First-principles data

Calculations on aluminum-doped silicon with a dopant concentration of 10^20.25 cm⁻³, grown at 625 °C under a hydrogen partial pressure of 10^−1 bar and subsequently annealed at 300 °C with VASP (PBEsol with hybrid band edges) (remark: in holes, at the solubility limit) yield a log10 of the doping limit per cm³ of 17.81.